Compound, Symmetry, Theory, Result, experiment
"doped Al₂AsSb layer (d = 0.96 µm, N = 1·10¹⁵ cm⁻³)", -, VASP (PBE), breakdown voltage 31.0 V; log10 of the tunnelling current at breakdown -5.21 A/cm²; electrons' ionisation threshold 2.34 eV; electrons' drift velocity at breakdown 0.624 10⁷ cm/s, -
rock-salt BaSe, Fm-3m, HSE06, calculated band gap 2.8 eV, "band gap 3.42 eV (NaCl type, single crystal, 2 K, indirect, X conduction band to Γ valence band)"
Ba(BrO₃)Br, "R3m, rhombohedral", evGW0, calculated band gap 6.7 eV, -
"Si: silicon with 2 B and 1 N added, and 2 Si removed, in charge state −1, structure 6d9e40", -, our DFT code (PBEsol), energy from the start -0.36 eV, -